{"compound": "orthorhombic SiS2", "system": "Si 2p3/2 XPS peak", "method": "HSE06", "binding energy from the valence band top [eV]": 100.16}
{"compound": "triclinic In2CrF6", "space_group": "P-1", "method": "r2SCAN+U", "net moment [μB/atom]": 0.00}